compound; space group; functional; maximum on-site magnetic moment [Bohr magnetons]; net magnetization [T]; lowest energy among non-FM spin configurations, referenced to FM [meV per magnetic atom]
NiMg₃O₄; I4/mmm; r2SCAN+U+rVV10; 1.65; 0.00; -126